At the HISS+SOC level, Pt4HfS4Se6 (Cm) shows a calculated E_gap of 1.17 eV. According to HISS, the (100) surface of In2GaP2Sb (I-4m2) (4.2 Å film) has a calculated E_gap of 1.44 eV. At the HSE12 level, the (010) surface of Ba4SbI5 (C2/m) (10.1 Å film) shows a calculated E_gap of 2.11 eV. At the r2SCAN+SOC level, SnTi2 (I4/mmm) shows a calculated E_gap of 0.00 eV. According to DD-r2SCANH, ScNa2SbSeS3 (Pm) has a calculated E_gap of 2.20 eV. According to CAM-B3LYP, SnCd2HgSe4 (I-4) has a calculated E_gap of 3.50 eV. According to HSE06, AlZn2CuSe4 (Pm) has a calculated E_gap of 1.33 eV. According to HSE06, the (11-20) LuNaO2 surface (R-3m) (9.9-Å-thick slab) has a calculated E_gap of 3.68 eV.